Computed values

We ran r2SCAN+rVV10 on C5H6AgNO3 (space group P2_1/c, monoclinic) and found that its monolayer thickness excluding van der Waals radii is 8.04 angstrom, its interlayer distance in the bulk crystal is 6.44 angstrom and its min. interlayer contact length is 2.40 angstrom.

When MgMo6Te6 (space group C2/m, monoclinic) is calculated with r2SCAN+rVV10, the monolayer thickness excluding van der Waals radii is 6.39 angstrom, the interlayer distance in the bulk crystal is 7.95 angstrom and the min. interlayer contact length is 3.70 angstrom.

When CrSb3S8 (space group R-3m, rhombohedral) is calculated with r2SCAN+rVV10, the monolayer thickness excluding van der Waals radii is 3.11 angstrom, the strain ε of the layer when freed from the bulk is 0.0 %, the interlayer distance in the bulk crystal is 5.87 angstrom and the min. interlayer contact length is 3.50 angstrom.

We ran r2SCAN+rVV10 on CdPSe2S (space group C2/m, monoclinic) and found that its monolayer thickness excluding van der Waals radii is 3.59 angstrom, its interlayer distance in the bulk crystal is 6.73 angstrom and its min. interlayer contact length is 3.81 angstrom.

We ran r2SCAN+rVV10 on C10H6CdN12 (space group I41/amd) and found that its monolayer thickness excluding van der Waals radii is 10.07 angstrom, its strain ε of the layer when freed from the bulk is 0.0 %, its interlayer distance in the bulk crystal is 8.14 angstrom and its min. interlayer contact length is 2.56 angstrom.

When Zr3SeCl7 (space group P3m1, trigonal) is calculated with r2SCAN+rVV10, the monolayer thickness excluding van der Waals radii is 3.42 angstrom, the strain ε of the layer when freed from the bulk is 0.2 %, the interlayer distance in the bulk crystal is 6.19 angstrom and the min. interlayer contact length is 3.52 angstrom.

When Ba6RhIr (space group C2/m, monoclinic) is calculated with r2SCAN+rVV10, the monolayer thickness excluding van der Waals radii is 4.08 angstrom, the interlayer distance in the bulk crystal is 6.74 angstrom and the min. interlayer contact length is 4.65 angstrom.

We ran r2SCAN+rVV10 on KCl5 (space group Cm) and found that its monolayer thickness excluding van der Waals radii is 6.03 angstrom, its interlayer distance in the bulk crystal is 7.67 angstrom and its min. interlayer contact length is 3.12 angstrom.